Cd₂SeTe in Pmn2₁, (010) surface plane, 8.9 Å slab by r2SCAN meta-GGA -> calculated bandgap 1.70 eV
CaGa2Al in Pnma by HISS -> calculated bandgap 0.00 eV
Y4GaAu3 in Cm by HSE06 hybrid DFT -> calculated bandgap 0.00 eV
SiSn in Fmmm, (001) surface, 16.4 Å film, hydrogen-capped by HSE06 hybrid DFT -> calculated bandgap 0.31 eV
CaAg2Se2 in P-3m1, (11-20) surface, 6.4 Å film by r2SCAN meta-GGA -> calculated bandgap 1.40 eV
Pt₂Sn₂MoWS₁₂ in C2 by DFT-LDA -> calculated bandgap 0.33 eV
Mg4ZrTi3O12 in P-1 by HSE06 hybrid DFT -> calculated bandgap 3.93 eV
GaAl₄P₄Sb in C2 by HSE06 hybrid DFT -> calculated bandgap 1.36 eV
Co₂PtNi₂, thin (001)-oriented layer, film thickness ca. 8 Å, Miller indices {110} in the underlying tetragonal lattice, Pd substitution at the outermost Co positions by HISS -> calculated bandgap 0.00 eV
LaAuAs, thin (112̄0)-oriented layer, approximately 9 Å thick, indexed in the ordered unit cell, with Ni on the outermost Au sites by HSE06 hybrid DFT -> calculated bandgap 0.00 eV
Nb6Mo5Pt in Immm by HSE12 -> calculated bandgap 0.00 eV
La₂SnSe₅, thin (100)-oriented layer, approximately 12 Å thick, indexed in the ordered unit cell, with Te on the outermost Se sites by DFT (PBEsol) -> calculated bandgap 0.00 eV
Hf₅VRu₄ in P4/mmm, (110) surface plane, 9.1 Å slab by HSE06 hybrid DFT -> calculated bandgap 0.00 eV
MnAsS₄ in C2/m, 2D sheet, layer count 1 by DFT-LDA -> calculated bandgap 0.00 eV
Rh₂MoO₆ in P4₂/mnm, (001) surface plane, 9.0 Å slab by DFT-LDA -> calculated bandgap 0.00 eV
Zn₃CoTe₄O₁₂ in P1̄ by r2SCAN meta-GGA -> calculated bandgap 1.67 eV